Calculated properties

When the reaction N2H4* → NH2NH* + H* on Mo(110) precovered with 2.3 (EtCp) per nm² (1.75 nm² cell) is calculated with harmonic transition-state theory on r²SCAN+rVV10//rev-vdW-DF2 (remark: the same calculation in rev-vdW-DF2 missed its lab check on clean surfaces' barriers; any barrier to entering the layer is left out), the log10 of the reaction probability per collision from the gas (300 °C, if the layer doesn't block it) is 0.0. When the reaction Rh(C2H4)2(acac)* → Rh(C2H4)(acac)* + C2H4* on Rh(211) precovered with 7.9 O per nm² (1.78 nm² cell, acac: acetylacetonate) is calculated with harmonic transition-state theory on rev-vdW-DF2 (remark: this method missed its lab check on clean surfaces' barriers; the surface itself rearranges; any barrier to entering the layer is left out; DFT didn't follow the whole path; may be too fast, as any rise to the separated fragments isn't counted), the log10 of the reaction probability per collision from the gas (300 °C, if the layer doesn't block it) is -2.9. When the elementary step H2O* ⟶ OH* + H* on a Ru(0001) surface precovered with 2,3-dimethylbutadiene at 1.3 nm⁻² (1.59 nm² cell, dmbd: 2,3-dimethylbutadiene) is calculated with harmonic transition-state theory on rev-vdW-DF2 (remark: this method missed its lab check on clean surfaces' barriers; any barrier to entering the layer is left out), the log10 of the reaction probability per collision from the gas (300 °C, if the layer doesn't block it) is -2.3. We ran harmonic transition-state theory on rev-vdW-DF2 on O2* → 2 O* on Cp-precovered Ir(111) (1.2 Cp/nm²) (1.61 nm² cell) (remark: this method missed its lab check on clean surfaces' barriers; any barrier to entering the layer is left out) and found that its log10 of the reaction probability per collision from the gas (300 °C, if the layer doesn't block it) is 0.0.